Computed values

YInAl6O12 (P1) by LDA (remark: doubtful: it includes the strain energy of another functional's geometry) → formation energy referenced to the Cm phases of InAl3O6 and YAl3O6 -0.111 meV atom⁻¹